Calculated properties

At the ωB97M-V/SMD//B3LYP-D4 level, the fifth transition state in the aqueous cleavage of the Si-O bond of Si(OH)F2-OSiH3 (a cluster model of SiO2) by HF2⁻ with NH4⁺ (3 further explicit waters, etchant at 1 mol/L, its parts already together, associative path; at this point: Si-O breaks) shows a WBI of the Si–O bond to the leaving group of 0.08, an IAO charge on the central Si atom of 2.03 e and an IAO charge q(O) of the leaving atom of -0.90 e.
According to ωB97M-V/SMD//B3LYP-D4, the first intermediate in the aqueous cleavage of the Si-O bond of Si(NHSiH3)(OSiH3)(OH)-OSiH3 (a cluster model of silicon oxynitride) by water (helped by H3PO4) (3 further explicit waters, etchant at 1 mol/L, associative path; at this point: adduct) has a WBI of the Si–O bond to the leaving group of 0.69, an IAO charge on the central Si atom of 1.86 e and an IAO charge q(O) of the leaving atom of -1.01 e.
At the ωB97M-V/SMD//B3LYP-D4 level, the first intermediate in the aqueous cleavage of the Si-O bond of Si(OH)2-O in the ring Si(OH)2O(SiH2O)4 (a cluster model of SiO2) by HF with H3O⁺ (3 further explicit waters, etchant at 1 mol/L, its parts already together, associative path; at this point: adduct) shows a WBI of the Si–O bond to the leaving group of 0.52, an IAO charge on the central Si atom of 1.91 e, an IAO charge q(O) of the leaving atom of -0.99 e and a Si-F Wiberg bond order (new bond) of 0.49.
According to ωB97M-V/SMD//B3LYP-D4, the second transition state in the aqueous cleavage of the Si-O bond of Si(OSiH3)3-OH (a cluster model of SiO2) by H2O2 (keeping its O-O bond) (3 further explicit waters, etchant at 1 mol/L, associative path; at this point: Si-O breaks) has a WBI of the Si–O bond to the leaving group of 0.23, an IAO charge on the central Si atom of 1.89 e and an IAO charge q(O) of the leaving atom of -0.74 e.
At the ωB97M-V/SMD//B3LYP-D4 level, the third transition state in the aqueous cleavage of the Si-O bond of Si(OSiH3)(OH)2-OSiH3 (a cluster model of SiO2) by H3PO4 (3 further explicit waters, etchant at 1 mol/L, associative path; at this point: Si-O breaks) shows a WBI of the Si–O bond to the leaving group of 0.17, an IAO charge on the central Si atom of 1.91 e and an IAO charge q(O) of the leaving atom of -0.87 e.
At the ωB97M-V/SMD//B3LYP-D4 level, the second transition state in the aqueous cleavage of the Si-O bond of SiF2-O in the ring SiF2O(SiH2O)4 (a cluster model of SiO2) by water (helped by H3PO4) (3 further explicit waters, etchant at 1 mol/L, associative path; at this point: H transfer) shows a WBI of the Si–O bond to the leaving group of 0.45, an IAO charge on the central Si atom of 1.98 e and an IAO charge q(O) of the leaving atom of -0.91 e.
At the ωB97M-V/SMD//B3LYP-D4 level, the second transition state in the aqueous cleavage of the Si-O bond of Si(CH3)2(OH)-OSi(OH)3 (a cluster model of a low-k organosilicate) by acid hydrolysis with H3O⁺ (3 further explicit waters, etchant at 1 mol/L, associative path; at this point: Si-O breaks) shows a WBI of the Si–O bond to the leaving group of 0.21, an IAO charge on the central Si atom of 1.66 e and an IAO charge q(O) of the leaving atom of -0.88 e.
At the ωB97M-V/SMD//B3LYP-D4 level, the first intermediate in the aqueous cleavage of the Si-O bond of Si(OH)3-OGe(OH)3 (a cluster model of SiGe's oxide) by water (3 further explicit waters, in pure water, associative path; at this point: adduct) shows a WBI of the Si–O bond to the leaving group of 0.68, an IAO charge on the central Si atom of 1.88 e and an IAO charge q(O) of the leaving atom of -0.98 e.
According to ωB97M-V/SMD//B3LYP-D4, the first transition state in the aqueous cleavage of the Si-O bond of Si(CH3)3-OSiH3 (a cluster model of a low-k organosilicate) by NH3 (3 further explicit waters, etchant at 1 mol/L, associative path; at this point: Si-N forms) has a WBI of the Si–O bond to the leaving group of 0.59, an IAO charge on the central Si atom of 1.51 e, an IAO charge q(O) of the leaving atom of -0.99 e and a Wiberg bond index of the forming Si–N bond of 0.12.
According to ωB97M-V/SMD//B3LYP-D4, the second transition state in the aqueous cleavage of the Si-O bond of Si(OH)3-OHf(OH)3 (a cluster model of a silicate of Hf) by water (3 further explicit waters, in pure water, associative path; at this point: Si-O breaks) has a WBI of the Si–O bond to the leaving group of 0.24, an IAO charge on the central Si atom of 1.89 e and an IAO charge q(O) of the leaving atom of -0.85 e.
According to ωB97M-V/SMD//B3LYP-D4, the second transition state in the aqueous cleavage of the Si-O bond of Si(OH)3-OSiH3 (a cluster model of SiO2) by HF with HCl (3 further explicit waters, etchant at 1 mol/L, its parts already together, associative path; at this point: H transfer) has a WBI of the Si–O bond to the leaving group of 0.45, an IAO charge on the central Si atom of 1.92 e and an IAO charge q(O) of the leaving atom of -0.91 e.
According to ωB97M-V/SMD//B3LYP-D4, the first transition state in the aqueous cleavage of the Si-O bond of Si(OH)3-OH by two HF (3 further explicit waters, etchant at 1 mol/L, its parts already together, associative path; at this point: Si-F forms and H transfer) has a WBI of the Si–O bond to the leaving group of 0.75, an IAO charge on the central Si atom of 1.91 e, an IAO charge q(O) of the leaving atom of -0.91 e and a Wiberg bond index of the forming Si–F bond of 0.23.